First-principles data

harmonic transition-state theory on rev-vdW-DF2 run on reaction Hf(N(CH3)2)(NH2)* → Hf(N(CH3)2)* + NH2* on Hf/N-terminated HfN(100) (remark: this method missed its lab check on barriers; the program warned about an electronic state) finished: log10(k1/s⁻¹), forward step, T = 200 °C = -2.1, log10(k1/s⁻¹), forward step, T = 300 °C = 0.6, log10(k1/s⁻¹), forward step, T = 400 °C = 2.4, log10 of the reverse rate coefficient in s⁻¹ per surface site at 300 °C, for unit coverages of the reacting species = 13.0
harmonic transition-state theory on r²SCAN+rVV10//rev-vdW-DF2 run on reaction (Cp)* → CHCHCHCHCH* on Ni/Si-terminated NiSi(111) (remark: the same calculation in rev-vdW-DF2 missed its lab check on barriers) finished: log10(k1/s⁻¹), forward step, T = 200 °C = -3.6, log10(k1/s⁻¹), forward step, T = 300 °C = -0.6, log10(k1/s⁻¹), forward step, T = 400 °C = 1.5, log10(k_−1/s⁻¹), reverse step, T = 300 °C = 2.1
harmonic transition-state theory on r²SCAN+rVV10//rev-vdW-DF2 run on loss of one H atom from adsorbed (CH3)3CNH2 to the surface, forming (CH3)3CNH* and H*, on Si-terminated Mo3Si(110) (remark: the same calculation in rev-vdW-DF2 missed its lab check on barriers) finished: log10(k1/s⁻¹), forward step, T = 200 °C = 1.5, log10(k1/s⁻¹), forward step, T = 300 °C = 3.6, log10(k1/s⁻¹), forward step, T = 400 °C = 5.1, log10 of the reverse rate coefficient in s⁻¹ per surface site at 300 °C, for unit coverages of the reacting species = 3.2, log10 of the fraction of gas-phase collisions with the surface that lead to reaction at 300 °C = -3.2
harmonic transition-state theory on RPBE//rev-vdW-DF2 run on the reaction SiI3N(CH3)2* → N(CH3)2* + SiI3* on Si-terminated ZrSi2(021) (axes c < a < b) (remark: the path may rise further; only an estimate, as no saddle converged; the reactant is unbound in this method, so this means little) finished: log10(k1/s⁻¹), forward step, T = 200 °C = 13.0, log10(k1/s⁻¹), forward step, T = 300 °C = 13.1, log10(k1/s⁻¹), forward step, T = 400 °C = 13.1
harmonic transition-state theory on r²SCAN+rVV10//rev-vdW-DF2 run on dissociation of Ta(CH3CH(CH2)CH3)F4* into Ta(CH3C(CH2)CH3)F4* and H* on Al-terminated Al3Ta(110) (remark: the same calculation in rev-vdW-DF2 missed its lab check on barriers; the barrier may be too low, as DFT didn't follow the whole path) finished: log10(k1/s⁻¹), forward step, T = 200 °C = 8.1, log10(k1/s⁻¹), forward step, T = 300 °C = 9.0, log10(k1/s⁻¹), forward step, T = 400 °C = 9.6, log10 of the reverse rate coefficient in s⁻¹ per surface site at 300 °C, for unit coverages of the reacting species = 12.4
harmonic transition-state theory on RPBE//rev-vdW-DF2 run on reaction Al(CH3)2(Cp)* → Al(CH3)(Cp)* + CH3* on Al-terminated γ-TiAl(110) (remark: the saddle has no imaginary mode on a rigid slab; the reactant is unbound in this method, so this means little) finished: log10(k1/s⁻¹), forward step, T = 200 °C = 12.5, log10(k1/s⁻¹), forward step, T = 300 °C = 12.5, log10(k1/s⁻¹), forward step, T = 400 °C = 12.5
harmonic transition-state theory on optB88-vdW//rev-vdW-DF2 run on dissociation of adsorbed BO into adsorbed B and O on Mo(110) (remark: the same calculation in rev-vdW-DF2 missed its lab check on barriers) finished: log10(k1/s⁻¹), forward step, T = 200 °C = 1.6, log10(k1/s⁻¹), forward step, T = 300 °C = 3.6, log10(k1/s⁻¹), forward step, T = 400 °C = 5.0, log10 of the reverse rate coefficient in s⁻¹ per surface site at 300 °C, for unit coverages of the reacting species = 1.8
harmonic transition-state theory on optB88-vdW//rev-vdW-DF2 run on the reaction IrF6* + B* → IrF5* + BF* on Ir(211) (remark: the same calculation in rev-vdW-DF2 missed its lab check on barriers) finished: log₁₀(k1/s⁻¹), forward step, per site with θ = 1 for each adsorbed reactant, T = 200 °C = 3.8, log₁₀(k1/s⁻¹), forward step, per site with θ = 1 for each adsorbed reactant, T = 300 °C = 5.3, log₁₀(k1/s⁻¹), forward step, per site with θ = 1 for each adsorbed reactant, T = 400 °C = 6.4, log10 of the reverse rate coefficient in s⁻¹ per surface site at 300 °C, for unit coverages of the reacting species = -16.8